DFT results

gaseous IrS2 (name: iridium disulfide) was studied in PBE0-D3(BJ)//ωB97X-D3(BJ) (remark: not checked against measurements; lacks the spin-orbit correction), where its vertical EA equals 2.69 eV.
gaseous RuO(OH)2 (name: dihydroxooxoruthenium) was studied in B2GP-PLYP-D3(BJ)//ωB97X-D3(BJ) (remark: not checked against measurements; a ground state's spin is unsure), where its vertical EA equals 1.86 eV and its EA (adiabatic) equals 2.06 eV.
Within ωB97M-V//ωB97X-D3(BJ), gaseous Ru(OMe) (name: methoxoruthenium) (remark: not checked against measurements; unsure, as CCSD(T) disagrees; not a one-electron transition, so may not be a spectrum's first strong band) is found to have a vertical EA of 0.64 eV.
gaseous InClI (name: chloroiodoindium) was studied in CCSD(T)//ωB97X-D3(BJ) (remark: not checked against measurements; probably a little low, as the bonds to iodine come out too short), where its vertical EA equals 2.70 eV and its anion VDE equals 3.62 eV.
gaseous Co(CO)3 (name: tricarbonylcobalt) was studied in PBE0-D3(BJ)//ωB97X-D3(BJ) (remark: not checked against measurements; the double hybrid and the other functionals disagree), where its vertical EA equals 1.13 eV, its EA (adiabatic) equals 1.53 eV and its anion VDE equals 1.95 eV.
gaseous MoF3(NH2) (name: amidotrifluoromolybdenum) was studied in CCSD(T)//ωB97X-D3(BJ) (remark: not checked against measurements; spin-contaminated), where its vertical EA equals 0.54 eV.
gaseous V(NH2)2 (name: diamidovanadium) was studied in ωB97M-V//ωB97X-D3(BJ) (remark: not checked against measurements; spin-contaminated), where its vertical EA equals 0.24 eV.
gaseous VOCl3 (name: trichlorooxovanadium) was studied in ωB97M-V//ωB97X-D3(BJ) (remark: not checked against measurements; unsure, as CCSD(T) disagrees), where its vertical EA equals 3.19 eV, its EA (adiabatic) equals 3.80 eV and its anion VDE equals 4.30 eV.
gaseous VI4 (name: vanadium tetraiodide) was studied in ωB97M-V//ωB97X-D3(BJ) (remark: not checked against measurements; unsure, as CCSD(T) disagrees; probably a little low, as the bonds to iodine come out too short), where its vertical EA equals 4.04 eV and its anion VDE equals 4.62 eV.
Within ωB97M-V//ωB97X-D3(BJ), gaseous NiCp(OH) (name: (cyclopentadienyl)(hydroxo)nickel) (remark: not checked against measurements; the double hybrid and the other functionals disagree) is found to have a vertical EA of 0.66 eV, an EA (adiabatic) of 1.06 eV and an anion VDE of 1.71 eV.
gaseous RuCl (name: ruthenium monochloride) was studied in B2GP-PLYP-D3(BJ)//ωB97X-D3(BJ) (remark: not checked against measurements; includes a large, rough spin-orbit shift; not a one-electron transition, so may not be a spectrum's first strong band), where its vertical EA equals 1.34 eV and its anion VDE equals 1.46 eV.
gaseous Mo(iPrCp)2 (name: bis(isopropylcyclopentadienyl)molybdenum) was studied in B2GP-PLYP-D3(BJ)//ωB97X-D3(BJ) (remark: not checked against measurements), where its vertical EA equals 0.48 eV, its EA (adiabatic) equals 0.80 eV and its anion VDE equals 0.91 eV.